| formula | symmetry | method | remark | result |
|---|---|---|---|---|
| orthorhombic Ho2Al intermetallic | #62 | r²SCAN | - | elastic stiffness C44 41.4 GPa; elastic stiffness C55 24.7 GPa; elastic stiffness C66 44.7 GPa |
| tetragonal Y3AgAl2 intermetallic | #123 | r²SCAN | - | elastic stiffness C11 97.0 GPa; elastic stiffness C12 41.5 GPa; elastic stiffness C13 59.5 GPa; elastic stiffness C33 90.0 GPa; elastic stiffness C44 55.5 GPa; elastic stiffness C66 53.1 GPa |
| triclinic barium lanthanum titanium oxide (BaLa3Ti4O12) | #1 | r²SCAN+U | - | elastic stiffness C11 246 GPa; elastic stiffness C12 123 GPa; elastic stiffness C13 98.6 GPa; elastic stiffness C22 293 GPa; elastic stiffness C23 123 GPa; elastic stiffness C33 271 GPa |
| monoclinic germanium oxide | #9 | r²SCAN | elastically unstable | elastic stiffness C46 -8.8 GPa |
| monoclinic Ni4PdPt intermetallic | #12 | r²SCAN | - | elastic stiffness C11 336 GPa; elastic stiffness C12 171 GPa; elastic stiffness C13 113 GPa; elastic stiffness C22 309 GPa; elastic stiffness C23 149 GPa; elastic stiffness C33 366 GPa |
| MnFe6P4 | P-6m2 | r²SCAN | - | elastic stiffness C11 244 GPa; elastic stiffness C12 128 GPa; elastic stiffness C13 98.5 GPa; elastic stiffness C33 178 GPa; elastic stiffness C44 114 GPa |
| orthorhombic GdPd2Ga intermetallic | #62 | r²SCAN | - | elastic stiffness C11 136 GPa; elastic stiffness C12 110 GPa; elastic stiffness C13 91.6 GPa; elastic stiffness C22 190 GPa; elastic stiffness C23 88.1 GPa; elastic stiffness C33 147 GPa |
| C12H14CdCl2N2 | P21/c | r²SCAN+rVV10 | - | elastic stiffness C44 7.6 GPa; elastic stiffness C55 7.1 GPa; elastic stiffness C66 4.6 GPa; elastic stiffness C15 0.5 GPa; elastic stiffness C25 2.7 GPa; elastic stiffness C35 3.8 GPa |
| C14H15BrO | P21 | r²SCAN+rVV10 | - | elastic stiffness C11 16.1 GPa; elastic stiffness C12 7.1 GPa; elastic stiffness C13 10.5 GPa; elastic stiffness C22 19.6 GPa; elastic stiffness C23 9.7 GPa; elastic stiffness C33 30.6 GPa |
| hexagonal Y3Mg3IrCuAg | #174 | r²SCAN | - | elastic stiffness C11 89.8 GPa; elastic stiffness C12 44.9 GPa; elastic stiffness C13 61.1 GPa; elastic stiffness C33 91.7 GPa; elastic stiffness C44 31.2 GPa |
| tetragonal BaCu4VO(PO4)4 | #90 | r²SCAN+U | - | elastic stiffness C11 179 GPa; elastic stiffness C12 27.8 GPa; elastic stiffness C13 48.4 GPa; elastic stiffness C33 102 GPa; elastic stiffness C44 24.1 GPa; elastic stiffness C66 52.2 GPa |
| Na3SiO3(OH)·H2O | P21/c | r²SCAN | - | elastic stiffness C11 91.7 GPa; elastic stiffness C12 42.4 GPa; elastic stiffness C13 36.2 GPa; elastic stiffness C22 108 GPa; elastic stiffness C23 33.6 GPa; elastic stiffness C33 67.2 GPa |
| monoclinic In2P2S6 | #7 | r²SCAN+rVV10 | - | elastic stiffness C44 10.3 GPa; elastic stiffness C55 18.7 GPa; elastic stiffness C66 10.7 GPa; elastic stiffness C15 -3.9 GPa; elastic stiffness C25 2.1 GPa; elastic stiffness C35 -0.3 GPa |
| monoclinic Ca2TeO5 | #15 | r²SCAN | - | elastic stiffness C11 162 GPa; elastic stiffness C12 73.9 GPa; elastic stiffness C13 103 GPa; elastic stiffness C22 174 GPa; elastic stiffness C23 41.6 GPa; elastic stiffness C33 232 GPa |
| Bi2ZnO4 | C2/m | r²SCAN | - | elastic stiffness C11 103 GPa; elastic stiffness C12 22.5 GPa; elastic stiffness C13 39.4 GPa; elastic stiffness C22 162 GPa; elastic stiffness C23 46.8 GPa; elastic stiffness C33 78.5 GPa |
| tetragonal Hf2PtCu3 intermetallic | #99 | r²SCAN | - | elastic stiffness C11 198 GPa; elastic stiffness C12 152 GPa; elastic stiffness C13 118 GPa; elastic stiffness C33 291 GPa; elastic stiffness C44 60.9 GPa; elastic stiffness C66 121 GPa |
| triclinic Rb2Li2GeO4 | #2 | r²SCAN | - | elastic stiffness C24 -3.0 GPa; elastic stiffness C25 -0.8 GPa; elastic stiffness C26 -0.9 GPa; elastic stiffness C34 1.7 GPa; elastic stiffness C35 5.4 GPa; elastic stiffness C36 0.5 GPa |
| monoclinic scandium chromium oxide (Sc2Cr2O7) | #12 | r²SCAN+U | - | elastic stiffness C11 297 GPa; elastic stiffness C12 120 GPa; elastic stiffness C13 112 GPa; elastic stiffness C22 204 GPa; elastic stiffness C23 122 GPa; elastic stiffness C33 223 GPa |
| monoclinic aluminum tin selenide (Al2Sn2Se5) | #12 | r²SCAN+rVV10 | - | elastic stiffness C11 35.4 GPa; elastic stiffness C12 20.7 GPa; elastic stiffness C13 21.7 GPa; elastic stiffness C22 67.3 GPa; elastic stiffness C23 16.3 GPa; elastic stiffness C33 55.7 GPa |
| rhombohedral SrNiZn2 intermetallic | #160 | r²SCAN | - | elastic stiffness C11 128 GPa; elastic stiffness C12 58.9 GPa; elastic stiffness C13 20.1 GPa; elastic stiffness C33 89.1 GPa; elastic stiffness C44 10.9 GPa; elastic stiffness C14 1.0 GPa |
| orthorhombic CaPtAl intermetallic | #57 | r²SCAN | - | elastic stiffness C11 102 GPa; elastic stiffness C12 68.3 GPa; elastic stiffness C13 36.9 GPa; elastic stiffness C22 136 GPa; elastic stiffness C23 78.3 GPa; elastic stiffness C33 134 GPa |
| orthorhombic Mg2AlO2(BO3) | #55 | r²SCAN | - | elastic stiffness C11 401 GPa; elastic stiffness C12 112 GPa; elastic stiffness C13 66.4 GPa; elastic stiffness C22 377 GPa; elastic stiffness C23 82.3 GPa; elastic stiffness C33 345 GPa |
| Pb2ZrTiO6 | P4mm | r²SCAN | - | elastic stiffness C11 252 GPa; elastic stiffness C12 74.5 GPa; elastic stiffness C13 82.5 GPa; elastic stiffness C33 98.3 GPa; elastic stiffness C44 34.6 GPa; elastic stiffness C66 73.9 GPa |
| Ta4BSe5 | C2/m | r²SCAN | - | elastic stiffness C46 -7.5 GPa |
| orthorhombic lanthanum copper oxide (LaCuO3) | #40 | r²SCAN | - | elastic stiffness C44 59.6 GPa; elastic stiffness C55 37.0 GPa; elastic stiffness C66 58.1 GPa |
| monoclinic yttrium manganese hafnium oxide (Y2MnHfO6) | #14 | r²SCAN+U | - | elastic stiffness C46 5.3 GPa |
| rhombohedral BaCo(PO4)2 | #148 | r²SCAN+U | - | elastic stiffness C15 -1.3 GPa |
| monoclinic yttrium palladium fluoride (YPd2F8) | #12 | r²SCAN | - | elastic stiffness C44 10.3 GPa; elastic stiffness C55 14.1 GPa; elastic stiffness C66 17.1 GPa; elastic stiffness C15 -23.1 GPa; elastic stiffness C25 2.8 GPa; elastic stiffness C35 -9.9 GPa |
| orthorhombic ScTi5Ir6 intermetallic | #71 | r²SCAN | - | elastic stiffness C11 329 GPa; elastic stiffness C12 159 GPa; elastic stiffness C13 194 GPa; elastic stiffness C22 369 GPa; elastic stiffness C23 170 GPa; elastic stiffness C33 323 GPa |
| hexagonal Sc3Ru2PdSn3 intermetallic | #189 | r²SCAN | - | elastic stiffness C11 211 GPa; elastic stiffness C12 106 GPa; elastic stiffness C13 96.6 GPa; elastic stiffness C33 146 GPa; elastic stiffness C44 60.9 GPa |
| monoclinic Hf2NiGeSi | #12 | r²SCAN | - | elastic stiffness C11 259 GPa; elastic stiffness C12 143 GPa; elastic stiffness C13 119 GPa; elastic stiffness C22 255 GPa; elastic stiffness C23 107 GPa; elastic stiffness C33 263 GPa |
| orthorhombic strontium manganese oxide (Sr4Mn3O10) | #64 | r²SCAN+U | - | elastic stiffness C44 71.7 GPa; elastic stiffness C55 55.3 GPa; elastic stiffness C66 48.7 GPa |